DFT results

Compound & Space group & Functional & Result \\
\hline
CaPbTl₂Se₂Cl₂ & R3m & LDA & mh* (harmonic average over directions) 0.409 m0 \\
Sc₄IrPt₂Zn & R3̄m & BEEF-vdW & ΔEf -0.97 eV atom⁻¹ \\